V at the Σ5 (310)[001] symmetric tilt grain boundary in fcc Cu, substituting for Cu 3.3 Å from the boundary plane, one solute atom per 0.81 nm²
functional: DFT-r2SCAN
remark: this method missed its lab check
E_seg relative to a substitutional site in bulk Cu (negative if bound): 0.00 eV